{"compound": "Ni4GeSi3", "space_group": "P4mm", "method": "OFR2", "density of states within about 0.2 eV of the Fermi level [states/eV per atom]": 0.297}